First-principles data

ZrFe2Si2 (I4/mmm, #139), non-spin-polarized by r²SCAN -> density ρ 6.34 g/cm3, energy of cohesion 5.35 eV atom⁻¹, D(E_F) 0.517 per eV per atom
Co(CN)3 (Fm-3m, #225) by r2SCAN+rVV10 -> density ρ 1.95 g/cm3, energy relative to competing phases 311 meV atom⁻¹, energy of cohesion 5.78 eV atom⁻¹